Crystal; System; Method; Remark; ω_max(Γ) [1/cm]
WC-type niobium nitride; -0.5% equibiaxial strain in (0001); PET-MAD-S 1.6 (machine-learned potential); without LO-TO splitting; 519